Task: estimate the HSE06 hybrid DFT result for substitutional Sn on an In site with added F near the amorphous HfO<sub>2</sub>/amorphous In<sub>2</sub>O<sub>3</sub> interface (0.3 Å into the amorphous In2O3 from interface 1) (remark: one site in one model).
Answer: M<sub>tot</sub> (spin) for charge state +2 0.00 μB

Q: What does PBEsol on r2SCAN+rVV10 geometries give for the short-circuited TiN(111)/wz-Al<sub>0.67</sub>Sc<sub>0.33</sub>N(0001)/TiN(111) heterostructure with each electrode terminated by its Ti plane (8 cation planes thick, ordered alloy with zigzag chains of the rarer cation, rock-salt TiN strained to fit the film, single domain, with Ga in place of all the outermost cations at its top interface) (remark: not checked against measurements; the electrode is strained by up to 5.6%; an interface reacted)?
A: The [E(P↑) − E(P↓)]/A is -1.46 J/m2.

Q: What does HSE06 hybrid DFT give for the Ag<sub>Pb</sub> defect in PZT 50/50 (Pb<sub>2</sub>ZrTiO<sub>6</sub>) [R3m] (on the 3a site with 9 O neighbours at a mean 2.77 Å) (remark: a charge may not be stable)?
A: The highest stable charge q is 1 e and the minimum stable charge state is -2 e.

Task: estimate the HSE06 hybrid DFT result for Mg on Si's site next to a vacancy of Si in 4H-SiC [P63mc] (on the quasi-cubic site of Si and the quasi-cubic site of Si, net spin 0 μB at charge 0 and 1 μB at charge -1, in a metastable form at charge -1) (remark: the same atoms are lower as another defect; the spin is unsure; may be a broken-symmetry spin state; such energies were too low in their lab check).
Answer: vertical emission energy for radiative electron capture at charge state 0 1.14 eV, E<sub>abs</sub> for electron photoemission to the conduction band from q = -1 (vertical) 1.91 eV, vertical emission energy for radiative capture of a hole by the defect in charge state -1 1.23 eV and vertical photoionization energy for hole emission from charge state 0 2.00 eV

Task: estimate the r2SCAN + transition-state theory with a kT/h prefactor result for a Ge dangling bond (backed by two Si and one Ge) near the interface of SiO2 on relaxed Si0.75Ge0.25(001) (0.9 Å into the Si0.75Ge0.25 from interface 1, total charge 0, reaction: Ge• + HF → Ge-F + H) (remark: one path at one site in one model; the released atom ends up bonded, not free; the products have a lower arrangement; not checked against measurements).
Answer: zero-point-corrected log10 of the reverse reaction rate in s⁻¹ at 125 °C 3.2 and zero-point-corrected log10 of the reverse reaction rate in s⁻¹ at 400 °C 7.4

Task: estimate the r2SCAN meta-GGA result for brittle cleavage parallel to the (111) crystallographic plane of strontium oxide (SrO) [Fm-3m] (cut between atomic planes 1.49 Å apart, with Sr outermost on one side and O on the other).
Answer: traction at a rigid opening displacement of 0.15 Å 12.6 GPa, traction at a rigid opening displacement of 0.3 Å 22.9 GPa, traction at a rigid opening displacement of 0.45 Å 30.9 GPa, traction at a rigid opening displacement of 0.6 Å 36.6 GPa, traction at a rigid opening displacement of 0.8 Å 41.0 GPa and traction at a rigid opening displacement of 0.98 Å 42.2 GPa

Task: estimate the harmonic transition-state theory on optB88-vdW//rev-vdW-DF2 result for CH<sub>3</sub>CH<sub>2</sub>I* → C<sub>2</sub>H<sub>5</sub>* + I* on Ru(0001) with 4.9 × 10¹⁴ I atoms/cm² present beforehand (1.02 nm² cell) (remark: the same calculation in rev-vdW-DF2 missed its lab check on clean surfaces' barriers; any barrier to entering the layer is left out; further bonds break past the saddle).
Answer: common logarithm of the reaction probability per surface collision from the gas phase at 300 °C, layer blocking not included -0.1

Q: What does r2SCAN molecular dynamics give for the recoil ejection of AlF from the surface of fluorinated α-Al2O3(0001), with 15.3 bridging F per nm², then modified (O replaced by 2 F: 0.7 per nm²) (kick along the outward normal to the group AlF as a whole, which has 3 Al-F bonds to the surface and whose Al lies 1.63 Å below the highest atom, 1.37 nm² cell at 0 K, one trajectory after a recoil of 17.78 eV, the departing fragment being the kicked atoms with any ligands that hung on them, less any that have broken away)?
A: The normal kinetic energy of the departing fragment at 6.27 fs is 15.82 eV, the normal kinetic energy of the departing fragment at 12.79 fs is 11.98 eV, the normal kinetic energy of the departing fragment at 20.15 fs is 8.13 eV, the normal kinetic energy of the departing fragment at 29.85 fs is 4.71 eV, the normal kinetic energy of the departing fragment at 43.74 fs is 3.02 eV and the normal kinetic energy of the departing fragment at 59.68 fs is 2.09 eV.

Task: estimate the PBEsol on HSE06 geometries result for Li on Ga's site next to a vacancy of O in beta-Ga2O3 [C2/m] (charge -1, spin 1/2, on the O site with 3 Ga at a mean 1.91 Å and the Ga site with 6 O at a mean 2.00 Å, about C1 symmetry, nucleus: O with 3 Ga at 1.83 to 1.95 Å, 3.26 Å from the atom with the most spin) (remark: this charge is never the stable one).
Answer: a<sub>iso</sub>(¹⁷O) -13.0 MHz, electron–nuclear dipolar coupling constant T for ¹⁷O (A∥ = A<sub>iso</sub> + 2T) -2.33 MHz, C<sub>Q</sub>(¹⁷O) 4.95 MHz and ∫(ρ↑ − ρ↓) dV over the atom's Voronoi cell 0.026 electrons

Q: What does optB88-vdW//rev-vdW-DF2 give for the deposition of solid Ir from one Ir(CH<sub>2</sub>CHCH<sub>2</sub>)<sub>3</sub>(g) and 3/2 CH<sub>3</sub>OH(g), releasing 3 CH<sub>3</sub>CHCH<sub>2</sub>(g) and 3/2 HCHO(g) (remark: this method missed its lab check, putting depositions too far uphill)?
A: The electronic energy change of the reaction, ΔE is -0.62 eV, the reaction free energy ΔG(T = 200 °C, p<sub>i</sub> = 1 bar for each gas) is -2.59 eV, the reaction free energy ΔG(T = 300 °C, p<sub>i</sub> = 1 bar for each gas) is -2.96 eV and the reaction free energy ΔG(T = 400 °C, p<sub>i</sub> = 1 bar for each gas) is -3.32 eV.

Task: estimate the r2SCAN+rVV10 result for SiMe3(NMe2) adsorbed on GaAs(100)-(2×2), ending in As-S pairs (coverage 0.78 per nm², intact) (remark: not checked against measurements).
Answer: E<sub>ad</sub> (negative values indicate attraction to the surface) -0.67 eV

Task: estimate the r2SCAN+rVV10 result for the Rh<sub>Ga</sub> defect in cubic gallium antimonide (remark: the spin is unsure).
Answer: unpaired-electron count n<sub>unp</sub> at a net charge of -1 1 and μ_Rh in the PAW sphere at defect charge state q = -1 0.42 μB

Q: What does rev-vdW-DF2 give for Mo(acac)3 adsorbed on Zn-precovered Mo(110) (14.3 Zn/nm²) (1.75 nm² cell, acac: acetylacetonate)?
A: The net QTAIM charge on the adsorbate is 0.04 e, the change in surface work function after adsorption is -1.07 eV and the highest harmonic wavenumber of the adsorbate is 3112 cm-1.

Task: estimate the r2SCAN on HSE06 geometries result for substitutional vanadium on the hafnium site in monoclinic hafnium oxide [P2<sub>1</sub>/c] (charge -2, spin 3/2, about C1 symmetry, nucleus: Hf with 7 O at 2.01 to 2.27 Å, 3.11 Å from the atom with the most spin) (remark: hardly checked against measurements for such a metal; the isotropic part lacks core polarization).
Answer: Hf-177 isotropic HFCC 3.38 MHz and ¹⁷⁷Hf dipolar HFC A<sub>dip</sub> (A∥ = A<sub>iso</sub> + 2A_dip) 0.11 MHz

Q: What does r2SCAN on r2SCAN+rVV10 geometries give for the reaction Si-O + HCl → Si-Cl + H-O of one molecule with one Si-O bond in amorphous SiO<sub>2</sub> (low density) (at the bond with the lowest transition state found) (remark: barely checked against measurements; the glass is a bond-switching model; probably about 0.2 eV too low, to judge by coupled cluster on molecules; the attacked bond doesn't fully break)?
A: The barrier to reaction from the molecule's energetically most favourable state beside the bond is 0.97 eV.

Task: estimate the r2SCAN meta-GGA result for the (Al<sub>Y</sub>–Vac<sub>O</sub>) defect complex in cubic yttrium oxide [Ia-3] (charge 0, C1 symmetry, atom: the defect's Al, with 3 O as neighbours).
Answer: highest single-atom vibrational wavenumber with all other atoms frozen 396 cm-1, Einstein-oscillator wavenumber ν̃_E for one atom vibrating along its second-stiffest axis in an otherwise rigid lattice 380 cm-1 and Einstein wavenumber along the softest principal axis (all other atoms fixed) 293 cm-1